First-principles data

With r²SCAN+rVV10, we obtain for the etch step (*Ge)2(*GeH)SiH + H2O2(g) → (*Ge)(*GeH)SiH(OH) + *Ge(OH) (H2O2 breaking the Si-Ge back bond) on dimerized Si0.5Ge0.5(100)-(2×1) with all dimer atoms singly capped by hydrogen (cleavage of the 2.39 Å bond of the Si initially coordinated by H at 1.49 Å and Ge at 2.38, 2.39 and 2.45 Å, cell area 1.22 nm²) (remark: one random arrangement of the alloy) an interatomic distance between the newly bonded Si and O atoms in the product of 1.68 Å and an interatomic distance between the newly bonded Ge and O atoms in the product of 1.91 Å.
With LAK on r²SCAN geometries, we obtain for MgZnO2 (Pmc21) with H on 6.25% of the O sites (2.6×10²¹ cm⁻³) (ordered alloy, periodic array of neutral dopants, site beside 2 Mg and 2 Zn, at the undoped r2SCAN lattice, site symmetry m, no spin-orbit coupling) (remark: not checked against measurements; another form is close in energy, and other methods may prefer it) a Fermi level position above the conduction band edge of the undoped host in the rigid-band approximation (RBA) at the same electron count of 1.553 eV and an electronic density of states at EF from the undoped band structure, rigidly filled with the same number of conduction electrons of 3.4e+21 per eV per cm³.
Calculations on a C–La defect pair (C_{O}–La_{Hf}) in monoclinic HfO2 (O site type: 4 × Hf at mean 2.20 Å, spin polarization 0 μB at q = -1 and 1 μB at q = -2, metastable minimum used for q = -1) with HISS (remark: a lower electronic state was found; the host also self-traps holes; such values missed their lab check) yield a vertical PL energy, valence band hole captured by the defect at q = -2 of 2.31 eV and a Franck-Condon photoionization energy for hole release from charge -1 of 4.16 eV.
With harmonic transition-state theory on rev-vdW-DF2, we obtain for the reaction SiH3N(CH3)2* → SiH2N(CH3)2* + H* on Ru/Si-terminated CsCl-type RuSi(110) precovered with 4.1 N(CH3)2 per nm² (0.97 nm² cell) (remark: this method missed its lab check on clean surfaces' barriers; the surface itself rearranges; the layer rearranges into a higher form than its reference, and a lower one may exist; an earlier saddle may be higher; may be too fast, as any rise to the separated fragments isn't counted) a log10 of the reactive sticking probability at 300 °C, assuming no blocking by the layer of 0.0.
Calculations on a B–Na defect pair (B_{Mg}–Na_{Mg}) in MgO (space group Fm-3m) (charge -1, Cs symmetry, local vibrational mode: the 3rd highest of 3) with r2SCAN (remark: its lab check passed, but had no case like this; may lie within the host's longitudinal optical band) yield a change in harmonic wavenumber when the defect's boron-11 atom is replaced by boron-10 of 17.1 cm^-1.
With HISS, we obtain for a Re-for-Ga substitution (Re_{Ga}) in CuAu-I ordered In0.5Ga0.5As (space group P-4m2) (spin state with total moment 1 μB for defect charge +1 and 0 μB for defect charge 0) (remark: such values missed their lab check) an E_rel (q = +1, from the q = 0 geometry) of 0.08 eV, a Huang-Rhys parameter for charge state +1, from the relaxed geometry of charge state 0 of 4.0, a ħω_eff, charge state q = +1, along the +1/0 configuration coordinate of 19 meV, an E_rel (q = 0, from the q = +1 geometry) of 0.08 eV, a Huang-Rhys parameter for charge state 0, from the relaxed geometry of charge state +1 of 3.9 and a ħω_eff, charge state q = 0, along the +1/0 configuration coordinate of 20 meV.
With ωB97M-V without VV10//ωB97X-D3(BJ), we obtain for gaseous CrO2(OH)(OiPr) (name: hydroxo(isopropoxo)dioxochromium) a dipole moment μ of 2.78 D.
With HSE06, we obtain for a N-for-O substitution (N_{O}) in monoclinic ZrO2 (O site type: 3 × Zr at mean 2.09 Å, spin polarization 1 μB at q = 0 and 0 μB at q = -1, metastable minimum used for q = -1) (remark: one charge is never the lowest (negative U); such barriers missed their lab check, and real ones can be far lower) an electron capture barrier Eb (classical, CCD, initial charge state q = 0) of 1.05 eV and an electron capture barrier from Marcus theory (initial charge state 0) of 0.95 eV.
Calculations on atomic F on the Cu(100) surface (the most weakly bound atom of an adsorbed layer of 10.2 F atoms/nm² (6 per cell), with the others left on the surface, most stable site) with rev-vdW-DF2 yield a maximum host-atom displacement induced by all F atoms in the cell of 0.09 Å and a F-induced host strain energy (supercell total for all F atoms) of 0.09 eV.
With r²SCAN+rVV10, we obtain for the 8-formula-unit CaTiO3 perovskite supercell with 6 Sr substituted for Ca and 6 Hf for Ti (P1, one SQS, σij = 0) (remark: not checked against measurements) a mean calcium–ligand distance of 2.480 Å, a minimum first-shell bond length R_min of Ca of 2.345 Å, an effective coordination number (ECoN) of Ca of 6.2, a maximum displacement of calcium atoms from their ideal sites of 0.31 Å, a mean strontium–ligand distance of 2.682 Å and a minimum first-shell bond length R_min of Sr of 2.462 Å.
With LAK with a full core hole on r²SCAN geometries, we obtain for an O atom (neighbours Ga at 1.83 Å (which has 4 O), Zn at 1.90 Å (4 O), Zn at 1.96 Å (5 O)) in amorphous ternary oxide containing gallium and zinc in a mole ratio of 1 to 2 (quenched structure 3, no defects, broadening of 1 eV, energy axis shifted so the ZnO peak matches experiment) (remark: such values missed their lab check; a learned potential made the glass) a X-ray absorption onset E_onset at the O K edge (0.25 Mb criterion) of 532.02 eV, a center of gravity of the O K-edge absorption from 528 to 548 eV of 538.33 eV, a X-ray absorption peak energy Ep (O K edge, 1st of 3 peaks) of 534.7 eV, a position of the 2nd of 3 oxygen K-edge absorption peaks of 542.4 eV and an O K-edge photoabsorption peak location (no. 3 of 3) of 544.4 eV.
With PBEsol, we obtain for the band of the bend of IrH bonded to 9 Ir (the lower in wavenumber of 2 such; 3 modes per cell) at the reacting site after the step H2 → H* + H* (H2 dissociates at a bond to H) on bare Ir(111) (1.0 nm² cell) (remark: such values missed their lab check in r2SCAN+rVV10; the product may have lower forms) an intensity-weighted average harmonic wavenumber of 366 cm^-1.